Calculated properties

We ran HSE on ScAgTe2 (001) (P-42_1m, No. 113) (9.1 Å thick layer) and found that its calculated bandgap is 1.97 eV.
We ran PBEsol+SOC on substitutional iron on the arsenic site (Fe_As) (8-fold site) in NbAs2 (niobium diarsenide) (C2/m, No. 12) (1 of 24 replaced) and found that its cell spin magnetic moment is 1.022 μ_B, its maximum spin magnetic moment on a single atom is 2.239 μ_B and its maximum on-site orbital magnetic moment (absolute value) is 0.069 μ_B.
We ran rev-vdW-DF2 on Cd2Sn4Se5S (Cmmm, No. 65) and found that its calculated bandgap is 0.00 eV.
We ran r²SCAN on Cd substituting for Ga in ScPtGa (P31m) (1 in 9) and found that its average DOS within approximately ±0.4 eV of the Fermi level is 0.557 states/eV per atom.
When neutral copper on the titanium site (Cu_Ti) in TiRhCu (I4mm, No. 107) (calculated in a cell of 27 atoms) is calculated with r²SCAN, the avg. 1NN radial relaxation around the defect (+ outward, − inward) is -0.017 Å and the maximum change in position of a host atom is 0.104 Å.
We ran optB88-vdW on Sn4SbP2 (R-3m, No. 166) (remark: doubtful: it includes the strain energy of another functional's geometry) and found that its E_form is 0.03 eV/atom.
We ran GGA-PBEsol on MgLaPd2Ga (I-4m2, No. 119) and found that its average DOS within approximately ±0.4 eV of the Fermi level is 0.585 states/eV per atom.
When orthorhombic platinum silicide (001) (Pnma, No. 62) (8.9 Å thick layer) is calculated with PET-OMAD-S (machine-learned potential), the E_surf is 1.67 J m⁻².